Computed values

According to PBEsol ΔSCF on r²SCAN+rVV10 geometries, a surface Hf atom (bonded to 5 O, and to 2 F of the adsorbate; 1.3 Å below the adsorbate-free surface's top heavy atom) beside reacted ClF3 (split into ClF (on O) and 2 × F (on Hf)) on bare (-111) surface of monoclinic HfO2 (at a coverage of 0.76/nm²) (remark: its lab check passed, but had no case like this; other products may be lower; less sure for a transition metal in a compound) has an E_B(Hf 4f7/2) − E_B(substrate Hf 4f7/2) of 0.26 eV.